{"compound": "bixbyite In2O3", "space_group": "Ia-3", "system": "Mo on In's site next to a vacancy of In, charge +1, spin 1/2, on the In site with 6 O at a mean 2.18 Å and the In site with 6 O at a mean 2.19 Å, about C1 symmetry, nucleus: In with 6 O at 2.07 to 2.30 Å, 2.3 Å from the atom with the most spin", "method": "r2SCAN on HSE06 geometries", "remark": "this charge is never the stable one", "¹¹⁵In nuclear quadrupole coupling constant [MHz]": 97.0, "Voronoi spin population of the atom [electrons]": -0.006}